DFT results

Co interstitial in a-In2O3 (net charge -1, mean of per-cell minimum-energy sites) was studied in DFT (r2SCAN) (remark: a learned potential made the glass; charge or spin leaves the guest in some cells), where its QTAIM charge of Co equals 0.85 e and its total spin moment of the cell equals 2 μ_B.
Within DFT (r2SCAN), Co migration by the vacancy mechanism in IrAl (Pm-3m) (on Ir's site, paired with a vacancy of Ir) is found to have a Bader charge on Co at the saddle point of -1.15 e, a Co magnetic moment at the saddle point of 1.36 μ_B, a saddle-point relaxation volume of -0.8 Å^3, a shortest Co-Al interatomic distance at the saddle point of 2.26 Å and a shortest Co-Ir interatomic distance at the saddle point of 2.88 Å.
Within DFT (r2SCAN), decohesion at a (0001) layer of cobalt atoms substituting for ruthenium in Ru (ruthenium) (P63/mmc) (1 Co per 2 primitive in-plane unit cells (planar density 7.9 × 10¹⁴ cm⁻²), electrically neutral cell, fracture plane between layers 2.13 Å apart, Co inside the crystal before fracture) is found to have a q_Bader(Co) of 0.18 e, a shortest cobalt-ruthenium distance of 2.593 Å, a μ(Co) of 1.65 μ_B and a sheet-normal dilatation of -0.16 Å.
Within DFT (r2SCAN), an extra Co atom in amorphous Hf2Si2O5N2 (charge 0, mean over cells' lowest sites) (remark: a learned potential made the glass) is found to have a QTAIM charge of Co of 0.25 e and a total spin moment of the cell of 1 μ_B.
Within DFT (r2SCAN), Co interstitial in a-HfAl2O5 (net charge 0, mean of per-cell minimum-energy sites) (remark: a learned potential made the glass) is found to have a QTAIM charge of Co of 0.36 e and a total spin moment of the cell of 1 μ_B.
Within r2SCAN on r2SCAN+rVV10 geometries, a surface Co atom (bonded to 7 Si, and to N of the adsorbate; 0.4 Å below the adsorbate-free surface's top heavy atom) beside intact adsorbed benzotriazole on bare CoSi2(111), ending in a Si-Co-Si trilayer (coverage 0.91 per nm²) is found to have a ground-state QTAIM charge of Co of -0.60 e and a Bader atomic charge q(Co) in the core-hole final state, hole charge counted of -0.41 e.
Within r2SCAN on r2SCAN+rVV10 geometries, a surface Co atom (bonded to H and 9 Co, and to Si of the adsorbate; 0.1 Å above the adsorbate-free surface's top heavy atom; one of 3 alike) beside reacted SiH3Cl (split into ClH2Si (on Co) and H (on Co)) on bare (0001)-oriented cobalt surface (surface coverage 1.19 nm⁻²) (remark: other products may be lower) is found to have a ground-state QTAIM charge of Co of -0.09 e, a Bader atomic charge q(Co) in the core-hole final state, hole charge counted of -0.14 e, a local spin magnetic moment on Co in the ground state of 1.46 μ_B and a local spin moment of Co in the presence of the core hole of 0.34 μ_B.
A Co atom (in C11H10Co2O5; bonded to 4 C, and to Pt of the surface) of the adsorbed product of the step CCTBA → CO* + C11H10Co2O5* (CCTBA dissociates at its Co-C bond) on bare (111)-oriented platinum surface (surface coverage 0.94 nm⁻²) was studied in r2SCAN on r2SCAN+rVV10 geometries (remark: the program warned about the relaxation's electronic state; the product may have lower forms), where its ground-state QTAIM charge of Co equals 0.60 e, its Bader atomic charge q(Co) in the core-hole final state, hole charge counted equals 0.43 e and its increase in the adsorbate's Bader electron population with the core hole (an overestimate of the charge transfer) equals 1.02.
an extra Co atom in amorphous GeS2 (charge 0, mean over cells) was studied in DFT (r2SCAN) (remark: a learned potential made the glass; the guest binds to a flaw of the glass in some cells), where its atoms-in-molecules charge of Co in the pre-migration state equals 0.78 e, its initial-state total magnetic moment for migration equals 2 μ_B, its shortest interatomic distance to Co in the initial state of migration equals 2.24 Å and its strain energy of the glass in the initial state of migration equals 1.48 eV.